crystal; system; functional; distance from the Sc atom to its nearest neighbour, P (charge +2) [Å]; displacement of the Sc atom from the lattice site (charge +2) [Å]; distance from the Sc atom to its nearest neighbour, P (charge +1) [Å]; displacement of the Sc atom from the lattice site (charge +1) [Å]; distance from the Sc atom to its nearest neighbour, P (charge 0) [Å]; displacement of the Sc atom from the lattice site (charge 0) [Å]
c-BP; scandium incorporated on the boron sublattice (Sc_B); r2SCAN meta-GGA; 2.30; 0.79; 2.32; 0.74; 2.26; 0.93